According to DFT-PBEsol, a neutral Sb vacancy defect (Vac(Sb)) (site 1 of 2) in monoclinic In5As2Sb3 [#12] (supercell size: 30 atoms, reference: pure elements) has a defect formation enthalpy ΔHf of 0.25 eV.
At the BLYP level, a neutral C interstitial (C(i)) in tetragonal TiTaCu [#129] (supercell size: 24 atoms, reference: pure elements) (remark: doubtful: it includes the strain energy of another functional's geometry) shows a defect formation enthalpy ΔHf of -0.49 eV.
At the mBEEF level, a neutral Li-on-Pt antisite in Li2PtAl [F-43m] (64-atom cell, from the pure elements) (remark: doubtful: it includes the strain energy of another functional's geometry) shows a defect formation enthalpy ΔHf of 2.79 eV.
According to r2SCAN+D3(BJ), a neutral H interstitial (H(i)) in orthorhombic K3Cu2O4 [#63] (supercell size: 36 atoms, reference: pure elements) (remark: doubtful: it includes the strain energy of another functional's geometry) has a defect formation enthalpy ΔHf of -0.29 eV.
According to PET-MAD-S 1.6 (machine-learned potential), a neutral Mg vacancy (next to 4 In and 4 Mg) in Ca3Mg3In8 [C2/m] (28-atom cell, from the pure elements) has a defect formation enthalpy ΔHf of 0.81 eV.
According to MACE-MPA-0 (machine-learned potential), a neutral Mn-on-In antisite (Mn(In)) in hexagonal MnCu4In [#186] (supercell size: 36 atoms, reference: pure elements) has a defect formation enthalpy ΔHf of 0.77 eV.
At the DFT-HSE06 level, a neutral Zr vacancy defect (Vac(Zr)) in hexagonal Zr2ZnN [#194] (supercell size: 32 atoms, reference: pure elements) (remark: doubtful: it includes the strain energy of another functional's geometry) shows a defect formation enthalpy ΔHf of 3.80 eV.
At the DFT-r2SCAN level, a neutral Pt vacancy defect (Vac(Pt)) (site 4 of 4) in tetragonal Mg2Pt9Ni [#123] (supercell size: 48 atoms, reference: pure elements) (remark: doubtful) shows a defect formation enthalpy ΔHf of 1.27 eV.
At the MACE-MPA-0 (machine-learned potential) level, a neutral Co-on-Si antisite (Co(Si)) in tetragonal TiCoSi [#129] (supercell size: 24 atoms, reference: pure elements) shows a defect formation enthalpy ΔHf of 2.26 eV.
According to DFT-PBEsol, a neutral W vacancy defect (Vac(W)) in orthorhombic WCrB [#62] (supercell size: 24 atoms, reference: pure elements) has a defect formation enthalpy ΔHf of 3.46 eV.
According to DFT-HSE06, a neutral Cu vacancy defect (Vac(Cu)) (next to 8 Ag and 4 Cu) in monoclinic Ag5Cu3 [#8] (in the copper-rich limit, using a cell of 32 atoms) (remark: doubtful: it includes the strain energy of another functional's geometry) has a defect formation enthalpy ΔHf of 0.79 eV.
According to DFT-r2SCAN, a neutral B vacancy defect (Vac(B)) (3-fold site) in orthorhombic Mn3AlB4 [#47] (supercell size: 32 atoms, reference: pure elements) (remark: doubtful: the cell may not be fully relaxed) has a defect formation enthalpy ΔHf of 0.99 eV.
According to r2SCAN+SOC, a neutral Rh vacancy defect (Vac(Rh)) (11-fold site) in hexagonal SrRh6SbAs3 [#187] (supercell size: 33 atoms, reference: pure elements) (remark: doubtful: it includes the strain energy of another functional's geometry) has a defect formation enthalpy ΔHf of 0.90 eV.
At the DFT-HSE06 level, a neutral native Ba interstitial (Ba(i)) in rhombohedral Ba3Cr2S6 [#167] (supercell size: 44 atoms, reference: pure elements) (remark: not the ground state; doubtful: it includes the strain energy of another functional's geometry) shows a defect formation enthalpy ΔHf of -0.49 eV.
At the DFT-PBEsol level, a neutral Co vacancy (next to 4 Al and 4 Ga) in Co3Ga2Al [P4/mmm] (24-atom cell, from the pure elements) shows a defect formation enthalpy ΔHf of 0.88 eV.
According to DFT-PBEsol, a neutral N vacancy defect (Vac(N)) (site 2 of 4) in trigonal Ti5NbC2N4 [#156] (supercell size: 48 atoms, reference: pure elements) has a defect formation enthalpy ΔHf of 2.09 eV.